Relaxed structures from a DFT study of the gas-phase ligand exchange Co(CH2CHCH2)(CO)3 + SiH2I2 → CoI(CO)3 + SiH2ICH2CHCH2

They can include metastable forms and fragments. Learned potentials proposed many of the starting structures.

The products' complex (6 C, 1 Co, 7 H, 2 I, 3 O and 1 Si atoms, singlet), relaxed in ωB97X-D3(BJ):
20
pbc="F F F"
Co -1.496 0.539 0.599
C 0.413 1.274 0.214
H 0.453 1.762 -0.765
H 0.703 1.904 1.058
C 0.496 -0.117 0.303
H 0.814 -0.546 1.26
C 0.729 -1.03 -0.873
H 0.13 -1.952 -0.773
H 0.453 -0.552 -1.825
C -2.543 2.011 0.788
O -3.168 2.953 0.908
C -1.925 0.36 -1.153
O -2.207 0.256 -2.247
C -1.249 0.365 2.387
O -1.082 0.251 3.503
I -2.659 -1.73 0.823
Si 2.526 -1.544 -0.992
H 2.745 -2.465 -2.131
H 2.98 -2.17 0.273
I 3.888 0.431 -1.358
